Calculated properties

| Formula | Space group | Theory | C_abs/V of a small sphere in water (400–700 nm) [μm²/μm³] | C_abs/V of a small sphere in water (700–1350 nm) [μm²/μm³] |
|---|---|---|---|---|
| orthorhombic Zr2AlSi3 | Amm2, orthorhombic | r²SCAN | 9.6 | 4.9 |
| orthorhombic TaNbPd2B2 | Amm2, orthorhombic | r²SCAN | 11 | 4.2 |
| tetragonal ZrFePt2 | P4/mmm, tetragonal | r²SCAN | 9.4 | 3.4 |
| tetragonal Fe6RhPt | P4/mmm, tetragonal | r²SCAN | 15 | 5.1 |
| tetragonal Y3MgRu2 | P4/mmm, tetragonal | r²SCAN | 20 | 6.9 |
| CoNi2Pt | I4/mmm | r²SCAN | 11 | 3.7 |
| orthorhombic Ag2ZnGa3 | Pmm2, orthorhombic | r²SCAN | 7.2 | 1.6 |
| Y3Cu2Zn | P-3m1 | r²SCAN | 24 | 8.6 |